Simulation summary

Formula	System	Theory	Remark	Net Rh growth per cycle (100 °C) [atoms/nm²]
thermal rhodium ALD on Rh(211) with CpRh(η4-butadiene) pulsed first and H₂O second	doses: 10 Pa for 2 s then 100 Pa for 10 s, with 5 s purges	a mean-field microkinetic model on RPBE//rev-vdW-DF2 (worse than guessing on published processes)	this model missed its lab check; every site acts as a step edge in the model; the precursor already loosens a ligand as it lands; the model has no sink for the precursor's carbon, so any that stays limits growth; no growth of Rh, with solid C favoured; that may be false, as this functional puts deposition too far uphill	0.00